First-principles data

B$_6$N$_5$P (Cm), (001) in-plane biaxial strain of +2.4%, no out-of-plane cell relaxation / GFN1-xTB (tight binding) / directionally averaged hole effective mass (harmonic mean) 0.612 m_e / total energy per atom referenced to zero strain 19.28 meV atom⁻¹ / average in-plane stress (σ$_{xx}$ + σ$_{yy}$)/2 (tensile > 0) 17.59 GPa
SnGeSeTe (Pmn2$_1$), +1.5% (010) biaxial strain / rev-vdW-DF2 / directionally averaged hole effective mass (harmonic mean) 0.241 m_e / total energy per atom referenced to zero strain 2.882 meV atom⁻¹ / average in-plane stress (σ$_{xx}$ + σ$_{yy}$)/2 (tensile > 0) 1.139 GPa
Sc$_3$GaAl$_4$O$_{12}$ (R3) / GGA-PBEsol / directionally averaged hole effective mass (harmonic mean) 1.058 m_e
CaPbTi$_2$O$_6$ (P4/mmm) / rSCAN (remark: doubtful) / directionally averaged hole effective mass (harmonic mean) 1.389 m_e
pyrochlore In$_2$Ge$_2$O$_7$, -1% (001) biaxial strain / LDA (remark: doubtful) / directionally averaged hole effective mass (harmonic mean) 1.715 m_e
Mg4GeSiO8 (P3m1) / GGA-PBE / directionally averaged hole effective mass (harmonic mean) 3.572 m_e
Sc$_2$BiAlO$_6$ (R3) / GGA-PBEsol / directionally averaged hole effective mass (harmonic mean) 2.877 m_e
InGaAlP3 (P3m1) / GGA-PBEsol / directionally averaged hole effective mass (harmonic mean) 0.235 m_e / Hill shear modulus 42.06 GPa / Hill-averaged Young's modulus 107.0 GPa / C11 140.1 GPa / C12 48.89 GPa
cubic SrSnO$_3$ (Pm$\bar{3}$m) / GGA-PBEsol (remark: doubtful) / directionally averaged hole effective mass (harmonic mean) 1.002 m_e
InGa3Al2N6 (P3m1), -1.2% biaxial strain in the (0001) plane / GGA-PBE / directionally averaged hole effective mass (harmonic mean) 0.596 m_e / total energy per atom referenced to zero strain 4.177 meV atom⁻¹ / average in-plane stress (σ$_{xx}$ + σ$_{yy}$)/2 (tensile > 0) -4.573 GPa
YScN2 (P-4m2) / GGA-PBEsol / directionally averaged hole effective mass (harmonic mean) 1.227 m_e
SnGeO4 (P2/c), -1% biaxial strain in the (001) plane / WC (remark: doubtful) / directionally averaged hole effective mass (harmonic mean) 0.797 m_e
BaSr$_2$Ti$_3$O$_9$ (P$\bar{3}$m1), -0.5% (0001) biaxial strain / mBJ / directionally averaged hole effective mass (harmonic mean) 1.346 m_e
Zr3Cl4F2, sheet / PW91 / directionally averaged hole effective mass (harmonic mean) 0.518 m_e
Zn$_3$InGaO$_6$ (R3m), +3.6% (0001) biaxial strain / mBJ (remark: doubtful: the differences between the cells may be largely numerical noise or rounding) / directionally averaged hole effective mass (harmonic mean) 1.691 m_e
Bi$_2$Te$_2$Se, ultrathin sheet / PBE+D3 / directionally averaged hole effective mass (harmonic mean) 0.351 m_e